Simulation summary

Task: estimate the BEEF-vdW result for Ti₆Al₂C (Fm3̄m, cubic) (remark: doubtful: it includes the strain energy of another functional's geometry).
Answer: heat of formation -0.4 eV atom⁻¹

Q: What does DFT (r2SCAN) give for Mo at the Sr position (MoSr) (12-fold site) in Ruddlesden–Popper Sr₃Ti₂O₇ (I4/mmm, tetragonal) (8.33% Mo) (remark: doubtful: two programs disagree under PBEsol)?
A: The maximum spin magnetic moment on a single atom is 2.727 μ_B.

Task: estimate the MS0 result for a (010)-oriented surface of CaLaNiCu (Amm2, orthorhombic) (5.9 Å film).
Answer: density of states N(E) averaged over approximately EF ± 0.2 eV 0.842 states/eV per atom

As measured, SnO2 (P42/mnm) has a band gap of 3.5 eV (n-type electrode).
Task: estimate the AM05 result for Br substituting for O in rutile SnO2 (P42/mnm) (1 in 16).
Answer: calculated max. energy gap near EF 0.313 eV and calculated E_gap (HOMO-LUMO) 0.000 eV

Task: estimate the DFT (r2SCAN) result for a (100)-oriented surface of ordered CdS₀.₄Se₀.₆ (C2, monoclinic) (4.7 Å film).
Answer: surface energy γ 0.6 J/m^2

Q: What does DFT (r2SCAN) give for a (100)-oriented surface of Hf₂Nb₃TiC₆ (C2/m, monoclinic) (9.5 Å film)?
A: The surface energy γ is 3.6 J/m^2.

Q: What does vdW-DF give for a (100)-oriented surface of Nb₂Co₂In (P4/mbm, tetragonal) (3.5 Å film) (remark: doubtful: it includes the strain energy of another functional's geometry)?
A: The surface energy γ is 2.1 J/m^2.

Q: What does HSE12s give for Ba₃FeBi₂O₉ (P3̄m1, trigonal)?
A: The maximum spin magnetic moment on a single atom is 4.260 μ_B.

Task: estimate the DFT (PBEsol) result for Hg at the Ga position (HgGa) in chalcopyrite CuGaSe₂ (I4̄2d, tetragonal) (1 in 8).
Answer: substitutional energy 1.2 eV

Q: What does HISS give for IrRhZn₄Si₂ (P6̄m2, hexagonal)?
A: The density of states N(E) averaged over approximately EF ± 0.2 eV is 0.145 states/eV per atom.

Q: What does hybrid DFT (HSE06) give for a (010)-oriented surface of Cs₂Cd₂SPo₂ (C2/m, monoclinic) (11.8 Å film)?
A: The ionisation energy is 4.9 eV.

Q: What does DFT (r2SCAN) give for Ca at the Hf position (CaHf) (14-fold site) in Hf₃AlN (Cmcm, orthorhombic) (16.7% Ca)?
A: The density of states N(E) averaged over approximately EF ± 0.4 eV is 0.497 states/eV per atom.